First-principles data

a hydrogen-like model (on r²SCAN's band mass) gives Cl_i in Cu2Mg2Ca3P4 (space group P-3m1) (remark: a hydrogen-like estimate) an acceptor charge transition level referenced to the VBM of 0.02 eV and a min(ET − EV, EC − ET) for the deepest defect level of 0.02 eV. HSE06 hybrid DFT predicts that InAsSe (space group Cmcm) has a calculated bandgap of 0.00 eV. r2SCAN meta-GGA gives PuBi6O12 (space group R-3) a mass per unit volume of 9.16 g/cc, an energy relative to competing phases of 29 meV per atom and a cohesive energy (E_coh) of 4.26 eV per atom. r2SCAN meta-GGA gives CoBi2O6 (space group P321) an average volume per atom of 12.4 Å3/atom. r2SCAN meta-GGA predicts that ZrY4Si3 (space group P-31m) has a formation energy from the elements of -0.77 eV per atom. r²SCAN+rVV10 gives v_Sb⁰ in YSbSe3 (space group Pnma) a vacancy-induced Δμ_tot of 0.00 Bohr magnetons. r²SCAN+rVV10 gives NaSb4Te7 (space group P-3m1) a mass per unit volume of 6.05 g/cc, an energy relative to competing phases of 16 meV per atom, a cohesive energy (E_coh) of 2.73 eV per atom and a density of states at the Fermi level of 0.26 per eV per atom. DFT (PBEsol) gives Ir at infinite dilution in hexagonal divanadium nitride a solution energy of Ir on the V site of 2.12 eV, a solution energy of Ir on the V site at saturation of 2.61 eV and a misfit volume of substitutional iridium on the vanadium sublattice of 2.5 Å^3. r2SCAN meta-GGA gives a (001)-oriented PdSr2Na surface (space group C2/m) a surface energy per unit area of 0.24 J/m^2. r2SCAN meta-GGA predicts that TiDyGe (space group P4/nmm) has a formation energy from the elements of -0.81 eV per atom. r2SCAN meta-GGA gives the (111) surface of Ba5Ga4Se10 (space group Cmme) (remark: perhaps lowered by a distortion) a surface energy per unit area of 0.38 J/m^2. r2SCAN meta-GGA gives Li6HfZr2N6 (space group P-31m) a magnetization M of 0.00 Bohr magnetons per atom. r²SCAN+rVV10 predicts that NiAs-type zirconium monotelluride has a shear modulus μ of 60 GPa and a modulus of elasticity of 150 GPa. derived from HSE06+D3, and from the study of self-trapping (r²SCAN+rVV10, with the carrier's self-interaction removed), with any spin-orbit correction predicts that Te2SO7 (space group Pmn21) has a calculated Eg (incl. any SOC shift) − STH level depth of 2.79 eV. r²SCAN+rVV10 predicts that Zn5TeSe4 (space group I-4m2) has a shear modulus μ of 29 GPa and a modulus of elasticity of 75 GPa. r²SCAN+rVV10, against HSE06's band edges gives C_i in hafnium diselenide (space group P-3m1) a donor energy level below the bottom of the conduction band of 1.10 eV and a min(ET − EV, EC − ET) for the deepest defect level of 0.06 eV. r2SCAN meta-GGA gives MnCuCsF6 (space group C2/c) a maximum local moment m_max of 3.17 Bohr magnetons, a μ0M of 0.00 T and an E(lowest non-FM order) − E(FM) of -42 meV per magnetic atom. r2SCAN meta-GGA gives the (111) surface of Ho2MgTiO6 (space group P21/c) a surface energy per unit area of 1.41 J/m^2. HSE06 hybrid DFT gives Ba4(CN2)N2 (space group Pnma) a calculated minimum direct band gap of 2.12 eV. HSEsol predicts that Cu2SrGeSe4 (space group Ama2) has a calculated bandgap of 1.79 eV. r2SCAN meta-GGA gives VFe2Si (space group Fm-3m) a formation energy from the elements of -0.36 eV per atom. HSE06 hybrid DFT gives Ca2PtN2 (space group C2/m) a calculated bandgap of 1.68 eV. r2SCAN meta-GGA predicts that Mo3Si4 (space group I4/mmm) has an E_form of the lowest-energy stoichiometric antisite pair of 3.81 eV. r2SCAN meta-GGA predicts that SnRh2Y (space group I4/mmm) has a formation energy from the elements of -0.82 eV per atom. r²SCAN+rVV10 predicts that La4Zn3Bi8 (space group I-42m) has an average volume per atom of 29.1 Å3/atom. r2SCAN meta-GGA gives a (112)-oriented Pd4Se surface (space group P-421c) a r²SCAN adsorption energy E_ads of molecularly adsorbed H2O of -0.48 eV. r²SCAN+rVV10 gives orthorhombic beryllium silicon nitride (space group Pna21) a magnetization M of 0.00 Bohr magnetons per atom. r²SCAN+rVV10 gives VNi2Te3 (space group P21/m) a magnetization M of 0.00 Bohr magnetons per atom. DFT (PBEsol) gives a (103)-oriented Ir2Nb2Pr surface (space group I4/mmm) a surface energy per unit area of 1.90 J/m^2. HSE06 hybrid DFT gives sodium zinc orthosilicate (space group Pc) a calculated minimum direct band gap of 5.30 eV. r2SCAN meta-GGA gives Sn15Pr4Sr (space group P4/mmm) (remark: 4f moments left out) a magnetization M of 0.00 Bohr magnetons per atom. r2SCAN meta-GGA predicts that the (100) surface of Cr2GeO6 (space group P42/mnm) has a surface energy per unit area of 1.22 J/m^2.